formula; system; method; remark; result
SiHOC(CF3)(CHC(CF3)(O)) adsorbed on Rh(211); -; rev-vdW-DF2; "this method missed its lab check; some starts fell apart, so it may be short-lived"; formation energy with respect to gaseous H₂O, CH₄, SiH₄, HF and H₂ 5.80 eV
self-trapped holes (a peroxide at charge +2) in amorphous In-Ga-Zn oxide (In:Ga:Zn = 1:4:1); on atoms within a few Å of an O site at the top of the valence band, originally bonded to Ga at 1.80 Å, In at 2.07 Å, Zn at 2.09 Å, Fermi level at the conduction band minimum, against the perfect film; HISS; "a learned potential made the glass; not checked against measurements, and a related check on crystals missed; one site in one model; includes a lasting rearrangement of the glass"; energy required to form the defect in charge state +2 4.89 eV